Simulation summary

Calculations on a perovskite (CaTiO₃)_8 cell with 1 H inserted interstitially and In occupying 1 of the Ti positions (lowest-energy config. found, stress = 0, SG P1, pseudocubic a ≤ b ≤ c) with DFT-PBEsol (remark: the same calculation in PBEsol on the r2SCAN+rVV10 structure missed its lab check) yield an electronic dielectric constant along a of 5.61, a clamped-ion permittivity along the b axis of 5.50 and an electronic (ion-clamped) permittivity along c of 5.46.

With r2SCAN+rVV10, we obtain for an unsupported 5-cation-layer ZrO₂ (001) slab cleaved from the antipolar Pbca phase (indices in the a, b, c = 10.1, 5.3, 5.1 Å setting, adsorbate-free) (remark: not checked against measurements; it may have no barrier to the lower form; only metastable) a surface formation energy (mean of both faces) of 2.02 J/m², a relative energy ΔE referenced to monoclinic P21/c bulk of 690.6 meV per cation, an E − E_min (E_min: lowest energy found for this film) of 77 meV per cation and a magnitude of the vacuum-level step across the film of 0.00 eV.

Calculations on an intact Ge-O bond near the HfO₂/Ge interface on the (001) face (0.0 Å into the Ge from interface 1, the upper (001) face of Ge against HfO2, total charge 0, reaction: Ge-O + H2 → Ge-H + H-O) with DFT (r2SCAN) (remark: one path at one site in one model; the bonds that change differ from those named; an end point may not be fully relaxed; not checked against measurements) yield a forward activation energy of 1.76 eV, a reverse barrier of 1.59 eV and an energy of reaction (final minus initial state) of 0.17 eV.

With DFT (r2SCAN), we obtain for Mo-doped In₂O₃ (Ia-3, 9.5×10²⁰ cm⁻³, 3.12% of In sites substituted) (uncharged dopants in a regular array, each next to 6 oxygen atoms, r2SCAN lattice as before doping, point symmetry -3 at the dopant, SOC ignored) (remark: not checked against measurements; another form is close in energy, and other methods may prefer it; dopant states pin the Fermi level, so the carrier count is an estimate) a net magnetisation per impurity atom of 2.83 μB, a Mo local moment of 2.35 μB and a mag. moment on the atoms bonded to Mo of 0.04 μB.